Simulation summary

crystal & space group & case & method & remark & result \\
\hline
silicon-I & - & nitrogen-oxygen pair (N$_{\mathrm{Si}}$–O$_{\mathrm{i}}$), ground-state structure at each charge state q & HSE06 & - & relaxation volume in charge state 0 -7.1 Å^3; (dE_f/dε_∥)_min over orientations, (001) biaxial strain, tension positive, q = 0 45 meV/%; largest (most positive or least negative) strain derivative of the formation energy among defect orientations, (001) biaxial tension, q = 0 67 meV/%; dE_f/dε for uniaxial stress ∥ [110] (ε > 0 in tension, q = 0, min. over orientations) -94 meV/%; strain derivative of the defect formation energy for uniaxial stress along [110] (tensile strain positive), charge state 0, maximum over defect orientations 137 meV/% \\
CH$_2$OH* dissociation to HCHO* and H* on Mo/Si-terminated t-MoSi$_2$(110) & - & - & optB88-vdW//rev-vdW-DF2 & not checked against measurements & energy change of the surface reaction, each species adsorbed on its own -0.79 eV \\
gaseous AsO2Br & - & name: bromodioxoarsenic & ωB97M-V//ωB97X-D3(BJ) & not checked against measurements & vertical ionization energy 11.78 eV; adiabatic IP 11.25 eV; EA_v 1.58 eV; adiabatic electron affinity 3.08 eV; VDE of the anion 4.13 eV \\
baddeleyite-type hafnium oxide & - & carbon-carbon pair (C$_{\mathrm{O}}$–C$_{\mathrm{O}}$), charge -1, spin 1/2, on the O site with 4 Hf at a mean 2.20 Å and the O site with 3 Hf at a mean 2.08 Å, about C1 symmetry, nucleus: Hf with 5 O at 2.03 to 2.46 Å and 2 C at 2.12 to 2.17 Å, 2.17 Å from the atom with the most spin & PBEsol on HSE06 geometries & - & atomic spin population (Voronoi partitioning) 0.019 electrons \\
a-SiO$_2$ with 4.1 F atoms/nm² & - & etch step (*O)2SiF2 + HCl(g) → (*O)SiClF2 + *OH (HCl breaking the Si-O back bond), fourfold-coordinated Si, initially 1.56/1.58 Å from its F neighbors and 1.60/1.61 Å from its O neighbors, 1.61 Å bond dissociates, 1.45 nm² simulation cell & transition-state theory on RPBE//r²SCAN+rVV10 & r2SCAN+rVV10 missed its lab check on barriers; one patch of a glass that a learned potential made; one site of one small amorphous model; the surface is metastable, as it has a lower form & common logarithm of the rate in s⁻¹ per empty site for crossing the barrier from the gas at 1 Torr and 25 °C -27.1; common logarithm of the rate in s⁻¹ per empty site for crossing the barrier from the gas at 1 Torr and 250 °C -14.5; common logarithm of the rate in s⁻¹ per empty site for crossing the barrier from the gas at 1 Torr and 600 °C -7.7 \\
dissociative electron attachment to gas-phase GeH$_3$(NCO) yielding H⁻ and GeH$_2$(NCO) & - & - & PBE0-D3(BJ)//ωB97X-D3(BJ) & not checked against measurements & E$_{th}$ (thermochemical, 0 K) 2.80 eV \\
reaction O2* → 2 O* on Ir(111) precovered with 1.9 (MeCp) per nm² & - & supercell area of 1.61 nm² & RPBE//rev-vdW-DF2 & any barrier to entering the layer is left out & transition-state energy relative to the gas-phase reactant -0.84 eV \\
wurtzite aluminum nitride & No. 186 & interstitial nitrogen (N$_{\mathrm{i}}$), charge -2, spin 1/2, about Cs symmetry, nucleus: N with 4 Al at 1.82 to 1.97 Å, 2.46 Å from the atom with the most spin & r²SCAN on HSE06 geometries & this charge is never the stable one & ¹⁴N nuclear quadrupole coupling constant -0.70 MHz; atomic spin population (Voronoi partitioning) 0.062 electrons \\
the reaction CH* + O* → OH* + C* on Cu(111) & - & - & rev-vdW-DF2 & not checked against measurements & energy change of the surface reaction, each species adsorbed on its own 0.68 eV \\
a-InGaZnO$_4$ & - & O atom (bonded to 2 In, 1 Ga and 1 Zn; 3.28 Å from the defect) at an O vacancy holding one H (charge -1; as H on metal; the missing O was bonded to 2 In and 1 Ga; nearest metals In at 1.9 Å, In at 2.5 Å, Ga at 3.1 Å, Ga at 3.7 Å and Ga at 3.8 Å) & r2SCAN & not checked against measurements; a learned potential made the glass; it may ionize in a larger cell; metals trap two of the electrons, and in HSE06 such forms are almost never as stable as charge +1; without the cell's charged background, about 0.2 eV higher per unit of positive charge; with the core hole its sign may differ & initial-state O 1s core-level shift (CLS) from the mean O binding energy in the defect-free film 0.23 eV; initial-state O 1s core-level binding energy shift relative to the same atom in the defect-free structure -0.14 eV \\
clean Ru(0001) & - & bis(cyclopentadienyl)ruthenium adsorbed on a full inhibitor layer of butylphosphonic acid (bound by BuPO3H2 → PC4H10O3* + ½ H2; 5.7 per nm²), surface cell area 1.57 nm² & transition-state theory on rev-vdW-DF2//r²SCAN+rVV10 & not checked against measurements; the reference layer relaxed to a lower form; with estimated vibrations & Arrhenius activation energy of molecular desorption at 250 °C 0.49 eV; log10(k$_{des}$/s⁻¹) for molecular desorption at 150 °C 10.4; log10(k$_{des}$/s⁻¹) for molecular desorption at 250 °C 11.6; log10(k$_{des}$/s⁻¹) for molecular desorption at 350 °C 12.3 \\
amorphous Al2O3 on amorphous InGaZnO4 & - & O atom (bonded to 1 Al at 1.80 Å, 1 Ga at 1.83 Å and 1 In at 2.14 Å; 2.6 Å from the defect's centre; 0.4 Å into the amorphous Al2O3 from the interface) at an O vacancy with added F (charge +1; 2.3 Å into the amorphous Al2O3 from the interface) in a stack & HSE06 ΔSCF & atoms' shifts narrowly missed their lab check; one small model of the interface; the band offset between the layers probably has the wrong sign & O 1s chemical shift from the average binding energy in the bulk-like region of the amorphous InGaZnO$_4$ in the absence of the defect 0.80 eV \\
Al_Ni at the 35.4° Σ27 (1 -4 1)/(-11 -4 5) asymmetric GB in NiAl (CsCl structure) & - & lowest-energy configuration found, 1.92 antisites/nm² & RPBE & not checked against measurements & mean energy of segregation per antisite defect from a substitutional lattice site in bulk NiAl (negative if exothermic) -1.49 eV \\
WO$_2$F on Si-terminated tetragonal WSi$_2$(112) & - & - & RPBE//rev-vdW-DF2 & the same calculation in rev-vdW-DF2 missed its lab check on binding energies & free energy of adsorption with harmonic vibrational contributions at 200 °C and 10 Pa -1.99 eV; free energy of adsorption with harmonic vibrational contributions at 300 °C and 10 Pa -1.69 eV; free energy of adsorption with harmonic vibrational contributions at 400 °C and 10 Pa -1.39 eV \\
Zr2InN & P63/mmc & r2SCAN structure & PBEsol + Boltzmann transport with a constant mean free path & not checked against measurements & orbital contribution to the transverse MR ratio (3-axis avg., B·λ = 100 T·nm) 1.9 %; orbital contribution to the transverse MR ratio (3-axis avg., B·λ = 1000 T·nm) 47 %; longitudinal orbital MR (three-axis average, field × mean free path = 100 T nm) 0.66 %; longitudinal orbital MR (three-axis average, field × mean free path = 1000 T nm) 12 % \\
gaseous SiH4⁺ & - & doublet, rearranged, cation of: silane & ωB97X-D3(BJ) & - & shortest Si–H distance 1.476 Å \\
TaFeP & No. 62 & r2SCAN-relaxed structure, b < a < c & LAK & - & Sharvin conductance per unit area through the (001) plane 0.190 ×10¹⁵ S/m²; Sharvin conductance per unit area through the (100) plane 0.168 ×10¹⁵ S/m²; Sharvin conductance per unit area through the (010) plane 0.233 ×10¹⁵ S/m²; Sharvin conductance per unit area through the (110) plane 0.214 ×10¹⁵ S/m²; Sharvin conductance per unit area through the (101) plane 0.185 ×10¹⁵ S/m²; Sharvin conductance per unit area through the (011) plane 0.227 ×10¹⁵ S/m² \\
pristine (001) facet of C54-type TiSi$_2$ & - & surface Ti atom (bonded to 2 H and 8 Si, and to B of the adsorbate; level with the adsorbate-free surface's top heavy atom) beside intact adsorbed B2H6, adsorbate coverage of 0.64 per nm² & PBEsol ΔSCF on r²SCAN+rVV10 geometries & its lab check passed, but had no case like this; the thin slab distorts; the surface is metastable, as it has a lower form; its calibration, in a metal, may not carry over; at best metastable, as a reacted form is lower & Ti 2p3/2 binding energy (referenced to the Fermi level, calibrated to one measured line) 453.81 eV \\
tantalum nitride (TaN) & No. 187 & freestanding [10-10]-oriented nanowire, 0.73 nm in diameter,, 20 atoms per unit cell, composition Ta$_{10}$N$_{10}$, T = 300 K, transport along the wire axis & r2SCAN & not checked against measurements; magnetic here, unlike the bulk, perhaps spuriously; gapped, so only thermal carriers conduct and the value is very unsure & ballistic conductance 0.0758 G₀; area-normalized ballistic conductance 0.0139 ×10¹⁵ S/m²; area-normalized ballistic conductance relative to bulk 0.387; bulk-normalized conductivity (CRTA, same τ as bulk) 0.152 \\
MoO(HCl)NCl$_2$_ads → MoONCl$_2$_ads + HCl_ads on Mo$_2$N(001) (β phase, Mo/N surface termination) & - & - & RPBE//rev-vdW-DF2 & the surface itself rearranges; only an estimate, as no saddle converged & forward activation barrier from the adsorbed reactant 2.83 eV \\
the gas-phase dissociative ionization e⁻ + AlMe2(NEtMe) → AlMe(NEtMe) + CH3⁺ + 2 e⁻ & - & - & ωB97M-V//ωB97X-D3(BJ) & not checked against measurements & E$_{th}$ (thermochemical, 0 K) 13.44 eV \\
surface reaction CH$_3$CH(CH)NC(CH$_3$)N(ads) + O(ads) → CH$_3$CH(C)NC(CH$_3$)N(ads) + OH(ads) on Co(0001) & - & - & optB88-vdW//rev-vdW-DF2 & the same calculation in rev-vdW-DF2 missed its lab check & activation energy relative to the separately adsorbed reactants 1.43 eV \\
surface reaction AlH(CH$_3$)_ads → AlH_ads + CH$_3$_ads at the Al/Rh-terminated (110) surface of RhAl & - & - & optB88-vdW//rev-vdW-DF2 & this method puts whole depositions too far uphill; a bond is so stretched that an adsorbate may be little more than its pieces & energy change of the surface reaction, each species adsorbed on its own 0.86 eV \\
Tc–Os pair (neutral atoms, isolated) & - & energies in the center-of-mass system, collision at zero impact parameter, lowest state found & scalar-relativistic MP2 & not checked against measurements; lacks spin-orbit coupling, which matters here; far from CCSD(T), as second order isn't enough & apsis of the collision at 3 eV 1.592 Å; apsis of the collision at 10 eV 1.505 Å \\